Ge(001)-(2×1) with all other surface sites capped by H, reaction H* + Br* → HBr(g) (recombinative desorption) at neighbouring atoms of two dimers in one row (Ge-H and Sn-Br), 2.56 nm² simulation cell
functional: r2SCAN+rVV10
remark: this method missed its lab check on barriers; no saddle was found
activation barrier: 2.36 eV
overall barrier (largest rise from any state to a later one, desorption included): 2.36 eV

amorphous oxide of Ga and Zn in the atomic ratio 2:1, Ga atom (bonded to 5 O; 3.88 Å from the defect) at an O vacancy holding one H (charge +1; as H on metal; the missing O was bonded to 2 Ga and 1 Zn; nearest metals Ga at 1.7 Å, Zn at 1.8 Å, Ga at 3.0 Å, Zn at 3.3 Å and Ga at 3.5 Å)
functional: r2SCAN meta-GGA
remark: such values missed their lab check; a learned potential made the glass
quadrupole coupling C_Q of ⁷¹Ga: -8.3 MHz
field-gradient asymmetry η: 0.64

zinc-blende BP [#216], Mn(B), each chemical potential set to the energy per atom of the pure element
functional: rev-vdW-DF2 with HSE06 band edges
remark: not checked against measurements
formation energy with Fermi level in mid gap: 2.67 eV
most stable charge with Fermi level in mid gap: 0.00 e

Ce-doped polar orthorhombic ZrO2 (Pca2₁) with Ce on 12.5% of cation sites, (111) film with εxx = εyy = +2% in the film plane, one Zr28Ce4O64 SQS supercell, homogeneous reversal via space group Pbcm, O atoms traversing the cation planes
functional: r2SCAN+rVV10
remark: not checked against measurements
switching barrier: 145.1 meV per formula unit
energy of the reversed state relative to the start, with the dopants left in place: -6.3 meV per formula unit
spontaneous polarization (half the charge switched along c): 75.1 μC/cm²
spontaneous polarization (normal to the film): 42.7 μC/cm²

clean GaSb(110) slab, etch step (*Br)(*SbH)GaBr2 → the surface without it + GaBr3(g) (GaBr3 leaving; once the site has reacted with 3 HBr), in-plane supercell area: 1.58 nm2
functional: RPBE//r2SCAN+rVV10
remark: not checked against measurements; no saddle was found
activation barrier: 0.34 eV

Pd at the coincidence interface of Rh(111) with O-terminated α-quartz SiO2(0001), one solute atom per 0.81 nm², matched at 13:4 surface cells, rotated by 13.9°, SiO2 strained by -1.5% and -1.5%
functional: RPBE
remark: the same calculation in r2SCAN missed its lab check; an idealized interface, with no sites tried inside the SiO2; the fracture surfaces are metastable; the bare oxygen-rich face may have a lower form
Rice-Wang change in the work of separation per solute atom (negative if embrittling) (solute on the Rh fracture surface): -0.58 eV

reaction Si2H6* → 2 SiH3* on Si-terminated TaSi2(10-12) precovered with 7.9 CH3O per nm², periodic surface cell of 1.53 square nanometres
functional: RPBE//rev-vdW-DF2
remark: the layer has a lower arrangement that the search missed; the surface itself rearranges; counts from the reactant's rearranged layer; the top may be too high, as its layer is in a higher form than the reactant's; the search may have missed a lower arrangement of the layer; may include a further rebuilding of the surface; any barrier to entering the layer is left out
energy of the transition state relative to the gas-phase reactant: 3.30 eV

(V_S + 2H) defect near the interface of amorphous HfO2 with a WS2 monolayer, 1.5 Å from interface 1, on the WS2 monolayer side
functional: r2SCAN+rVV10
remark: one site in one model; the passivant doesn't stay bonded at the defect; its depth differs with its charge; not checked against measurements
binding energy (positive if bound) relative to 2 separate atoms of interstitial H 0.4 Å into the monolayer WS2 (Fermi level at the VBM of monolayer WS2): -0.22 eV
binding energy (positive if bound) relative to 2 separate atoms of interstitial H 0.4 Å into the monolayer WS2 (Fermi level at mid-gap of monolayer WS2): -0.22 eV

HfO2 on InGaZn4O7 (both amorphous), Zn atom (bonded to 3 O at 1.95 to 2.00 Å; 2.2 Å from the defect's centre; 1.5 Å into the amorphous InGaZn4O7 from the interface) at an O vacancy with added 2 H (charge +4; 0.5 Å into the amorphous InGaZn4O7 from the interface) in a stack
functional: HSE06 ΔSCF
remark: atoms' shifts narrowly missed their lab check; one small model of the interface; includes a wider rearrangement of the stack; an unsure alignment; atoms move off their sites; the passivant doesn't stay bonded at the defect; the defect has rebonded away from its first site
core-level Zn 2p binding-energy shift (relative to the mean line inside the amorphous InGaZn4O7 without the defect): 0.79 eV

amorphous GeO2, one Ar atom, at one cell's lowest site, centred 3.25 Å from the nearest atom of the undisturbed glass, closest contact Ar to O 3.29 Å, at rest
functional: r2SCAN+rVV10
remark: a learned potential made the glass
Bader charge of Ar: 0.00 e
largest displacement of an atom of the glass: 0.04 Å
strain energy of the glass: 0.00 eV

the reaction Mo(PF3)6* → Mo(PF3)5* + PF3* on Mo(110) precovered with 4.6 H per nm², 1.75 nm² cell
functional: optB88-vdW//rev-vdW-DF2
remark: the same calculation in rev-vdW-DF2 missed its lab check on clean surfaces' barriers; only an estimate, as no saddle converged; it binds differently on the clean surface; the clean surface's value is doubtful
energy of the transition state less that on the clean surface, both relative to the gas: -0.98 eV

N on C's site near the interface of nitrided SiO2 on the polar faces of 4H-SiC, interface 1 of nitrided SiO2 on Si-face 4H-SiC (0001), 1.4 Å into the 4H-SiC
functional: HSE06 hybrid DFT
remark: one site in one model; one charge is only metastable; this method missed its lab check
transition level above valence band of 4H-SiC (+1/0): 3.39 eV

TiSi2 [#63], P bound to the Ti vacancy, P at a site neighboring 8 Si
functional: r2SCAN meta-GGA
remark: not checked against measurements; the lowest interstitial has a host atom off its site, which may take a high barrier to reach; in the undisturbed crystal it would dissolve less, bind to vacancies more strongly and perhaps move faster
binding energy of interstitial P to the vacancy (positive if they attract, without zero-point energy): 2.81 eV
binding energy of interstitial P to the vacancy (positive if they attract, with zero-point energy): 2.81 eV

amorphous In-Ga-Zn-O (In:Ga:Zn = 1:4:1), O atom (bonded to 1 In and 2 Ga; 3.01 Å from the defect) at an O vacancy holding one H (charge +1; as H on metal; the missing O was bonded to 2 Ga; nearest metals Ga at 1.8 Å, Ga at 2.4 Å, Zn at 2.7 Å, Ga at 2.9 Å and Zn at 3.0 Å)
functional: HSE06 on r2SCAN geometries
remark: such values missed their lab check; a learned potential made the glass
quadrupole coupling C_Q of ¹⁷O: 5.61 MHz

gas-phase dissociative electron attachment e⁻ + In(MeCp)Me → In(MeCp)⁻ + CH3
functional: CCSD(T)//ωB97X-D3(BJ)
remark: not checked against measurements
thermochemical threshold energy at 0 K: 0.41 eV

interstitial O near the interface of amorphous SiO2 on amorphous InGaZnO4 (model 2), z = 0.4 Å into a-SiO2 (z = 0 at interface 2), nearest bonded atoms 2 O at q = +2, 1 Si and 2 Zn at q = -2
functional: r2SCAN meta-GGA
remark: one site in one model; includes a wider rearrangement of the stack; the defect moves or rebonds away from this site; not converged with the cell's size; the same calculation in HSE06 missed its lab check
effective correlation energy U (charge -1): 0.49 eV